{"formula": "Cd6SSe2Te3", "sg": "Pmm2, no. 25", "xc": "LDA", "atomic volume [Å3/atom]": 29.9}
{"formula": "BaAl2ZrO6", "sg": "R32, no. 155", "xc": "PBEsol", "formation energy per atom [eV per atom]": -2.98}
{"formula": "Ba2PbTe3", "sg": "P-3m1", "case": "-2% biaxial strain in the (0001) plane", "xc": "PBEsol", "electron band mass [m_0]": 0.43}
{"formula": "C4H4BI3N2", "sg": "P-1, no. 2", "xc": "PET-MAD-S 1.6+D3(BJ) (machine-learned potential)", "bulk modulus B [GPa]": 10}
{"formula": "orthopyroxene MgGeO3", "case": "(001) biaxial strain, ε = -2.25%", "xc": "rigid-ion Morse (force field)", "min. optical phonon freq. at Γ (imag. as negative) [cm^-1]": 46.99}
{"formula": "ordered CdSe0.375Te0.625", "sg": "P3m1, no. 156", "xc": "HSE06", "theoretical lowest direct bandgap [eV]": 1.102}
{"formula": "Cu2InGaS4", "sg": "I-42m, no. 121", "case": "1.5 GPa", "xc": "HSE06", "lattice parameter a [Å]": 5.408, "unit-cell edge length c [Å]": 10.81, "crystallographic density Dx [g/cc]": 4.620, "average distance from each atom to its closest neighbor [Å]": 2.315, "minimum first-shell distance around Cu [Å]": 2.311, "longest Cu–X distance (X = first-shell neighbor) [Å]": 2.311}
{"formula": "PdCoNi4", "sg": "Pmmm, no. 47", "xc": "MACE-MPA-0 (machine-learned potential)", "min. optical phonon freq. at Γ (imag. as negative) [cm^-1]": 100.2}
{"formula": "Be2HgSSe2", "sg": "Cmc21", "xc": "HSE06", "theoretical band gap Eg [eV]": 2.88}
{"formula": "CoNi3Se4", "sg": "P-43m", "case": "-1.5% biaxial strain in the (110) plane", "xc": "PBEsol", "mean density of states in a window of roughly ±0.2 eV centred on EF [states/eV per atom]": 0.776, "spin polarization near EF [%]": 29.13, "max. atomic spin moment ms [μB]": 0.969, "orbital contribution to the magnetic moment of the most magnetic element [μB]": 0.036, "E_strain [meV/atom]": 1.999, "average in-plane stress (tensile positive) [GPa]": -1.166}
{"formula": "TiPt3Al5", "sg": "Imm2, no. 44", "case": "+2% uniaxial strain parallel to [100]", "xc": "PET-OMAD-S (machine-learned potential)", "E_strain [meV/atom]": 2.349, "tension-positive uniaxial stress [GPa]": 2.300}
{"formula": "Na2ScCrSe4", "sg": "P2/m, no. 10", "case": "120° spiral spin structure", "xc": "AM05", "net magnetization [Bohr magnetons per atom]": 0.00}
{"formula": "MgPb4SSe4", "sg": "I4/m, no. 87", "case": "1.5 GPa", "xc": "PET-MAD-S 1.6 (machine-learned potential)", "atomic volume [Å3/atom]": 26.6}
{"formula": "B2NAs", "sg": "P3m1", "case": "on the lattice of B2NP", "xc": "rev-vdW-DF2", "theoretical band gap Eg [eV]": 0.00}
{"formula": "B7N4P3", "sg": "I-4m2, no. 119", "case": "uniaxial [100] strain of +3%, laterally clamped", "xc": "HSE06", "theoretical band gap Eg [eV]": 1.43}
{"formula": "HgFeRh4Al2", "sg": "P4/mmm, no. 123", "xc": "LDA", "net magnetization [Bohr magnetons per atom]": 0.55}
{"formula": "Al3NAs2", "sg": "P-3m1, no. 164", "xc": "HSEsol", "theoretical band gap Eg [eV]": 0.00}
{"formula": "ZnGaNO", "sg": "Pca21, no. 29", "xc": "HSE06", "theoretical lowest direct bandgap [eV]": 2.668, "median photon energy of the optical transitions [eV]": 9.490}
{"formula": "Cd4HgS4Te", "sg": "Cm, no. 8", "xc": "Stillinger-Weber (force field)", "remark": "without LO-TO splitting", "highest phonon wavenumber at q = 0 (without LO–TO splitting) [cm^-1]": 372}
{"formula": "TaCo4Ge5", "sg": "P4/mmm, no. 123", "xc": "PET-OMat-S (machine-learned potential)", "formation energy per atom [eV per atom]": -0.01}
{"formula": "Rb3CoH6", "sg": "Fm-3m", "case": "+2.4% biaxial strain in the (111) plane, other dimensions held", "xc": "HSE06", "theoretical lowest direct bandgap [eV]": 4.353, "median photon energy of the optical transitions [eV]": 8.016, "E_strain [meV/atom]": 2.757, "average in-plane stress (tensile positive) [GPa]": 1.216}
{"formula": "HCl", "sg": "Pnma, no. 62", "case": "6 GPa", "xc": "r²SCAN+D3(BJ)", "hole conductivity effective mass (directional harmonic mean) [m_0]": 1.002}
{"formula": "ZnSb2", "sg": "P-3m1, no. 164", "xc": "HSE06", "remark": "doubtful: it includes the strain energy of another functional's geometry", "formation energy per atom [eV per atom]": 0.11}
{"formula": "C6Al2Cl10N2S4", "sg": "P-1", "case": "+2% uniaxial strain along [001], other dimensions held", "xc": "LDA", "remark": "doubtful", "hole conductivity effective mass (directional harmonic mean) [m_0]": 2.540}
{"formula": "Pd3Cu2", "sg": "R-3m, no. 166", "xc": "r2SCAN", "atomic volume [Å3/atom]": 13.7}
{"formula": "TlCu3Se2", "sg": "C2/m, no. 12", "case": "(001) biaxial strain, ε = -1.5%", "xc": "r²SCAN50", "E_strain [meV/atom]": 1.340, "average in-plane stress (tensile positive) [GPa]": -0.712}
{"formula": "La2NiSb", "sg": "Pnma, no. 62", "xc": "PBEsol", "atomic volume [Å3/atom]": 26.5}
{"formula": "AgSbS2", "sg": "Pnma", "case": "-0.5% biaxial strain in the (010) plane", "xc": "HSE06", "lattice parameter a [Å]": 6.262, "length of lattice vector b [Å]": 3.894, "unit-cell edge length c [Å]": 15.60, "crystallographic density Dx [g/cc]": 5.129, "average distance from each atom to its closest neighbor [Å]": 2.484, "minimum first-shell distance around Ag [Å]": 2.545, "measured": "unstrained AgSbS2 (miargyrite, C2/c): density = 5.36 g/cm³"}
{"formula": "CSe2", "sg": "Pa-3, no. 205", "case": "1 GPa", "xc": "PET-OMat-S+D3(BJ) (machine-learned potential)", "H − H(R-3c) [meV/atom]": 5.000}
{"formula": "NbNi7", "sg": "P-6m2, no. 187", "xc": "PBEsol", "remark": "without LO-TO splitting", "highest phonon wavenumber at q = 0 (without LO–TO splitting) [cm^-1]": 290}
{"formula": "cubic TiS2", "sg": "Fd-3m, no. 227", "case": "[001]–[110] shear strain: +1.12%", "xc": "HSE12s", "theoretical lowest direct bandgap [eV]": 0.285}
{"formula": "C8H18N2Te4", "sg": "C2/m, no. 12", "case": "(100) biaxial strain, ε = -1.5%", "xc": "r²SCAN+D3(BJ)", "hole conductivity effective mass (directional harmonic mean) [m_0]": 1.056}